Calculated properties

intermetallic Sr2Ag3In [No. 8] by DFT-r2SCAN -> modulus of rigidity 14 GPa, tensile modulus 37 GPa